cubic cadmium selenide (F-43m, cubic), (001) plane strained biaxially by +2.4%, remaining dimensions unchanged; PBE+D3(BJ); strain-induced change in total energy 10.13 meV atom⁻¹; mean in-plane stress σ∥ (positive = tensile) 2.308 GPa
2H-silicon carbide, +2.4% axial strain in the [0001] direction; GFN1-xTB (tight binding); strain-induced change in total energy 8.704 meV atom⁻¹; uniaxial stress (tension positive) 10.19 GPa
face-centered cubic platinum, (001) plane strained biaxially by +3%, remaining dimensions unchanged; GFN1-xTB (tight binding); strain-induced change in total energy 37.52 meV atom⁻¹; mean in-plane stress σ∥ (positive = tensile) 9.881 GPa
ZnMgO₂ (P-4m2, tetragonal), biaxial ε∥ = +1%, (100) plane; CHGNet 0.3.0 (machine-learned potential); strain-induced change in total energy 1.384 meV atom⁻¹; mean in-plane stress σ∥ (positive = tensile) 1.823 GPa
Ga2AlN3 (P3m1), +3% biaxial strain in the (0001) plane, other dimensions held; MACE-MPA-0+D3(BJ) (machine-learned potential); strain-induced change in total energy 25.89 meV atom⁻¹; mean in-plane stress σ∥ (positive = tensile) 11.87 GPa
HfSiC₂ (P-4m2, tetragonal), (001) plane strained biaxially by +1.5%, remaining dimensions unchanged; DFT (r2SCAN); strain-induced change in total energy 6.938 meV atom⁻¹; mean in-plane stress σ∥ (positive = tensile) 5.564 GPa
Rb (Im-3m), +0.8% biaxial strain in the (001) plane; DFT (LDA) (remark: doubtful: the k-mesh, or the interpolation on it, may be too coarse); strain-induced change in total energy -0.295 meV atom⁻¹; mean in-plane stress σ∥ (positive = tensile) -0.034 GPa
B1 lead telluride, biaxial ε∥ = +1%, (001) plane; DFT (PBE); strain-induced change in total energy 2.270 meV atom⁻¹; mean in-plane stress σ∥ (positive = tensile) 1.027 GPa
Pt₂Si (diplatinum silicide) (I4/mmm, tetragonal), +1.5% axial strain in the [100] direction; CHGNet 0.3.0 (machine-learned potential) (remark: doubtful); strain-induced change in total energy 1.008 meV atom⁻¹; uniaxial stress (tension positive) 1.414 GPa
B2AsSb (R3m), +3% uniaxial strain along [0001], other dimensions held; PET-OMat-S+D3(BJ) (machine-learned potential); strain-induced change in total energy 11.08 meV atom⁻¹; uniaxial stress (tension positive) 7.463 GPa
GaInN₂ (R3m, rhombohedral), +1% strain along the [0001] axis, no transverse cell relaxation; PET-OMAD-S (machine-learned potential); strain-induced change in total energy 1.271 meV atom⁻¹; uniaxial stress (tension positive) 3.001 GPa
wurtzite indium nitride (P6₃mc, hexagonal), (0001) plane strained biaxially by +3.6%, remaining dimensions unchanged; PET-OMat-S (machine-learned potential); strain-induced change in total energy 34.13 meV atom⁻¹; mean in-plane stress σ∥ (positive = tensile) 8.755 GPa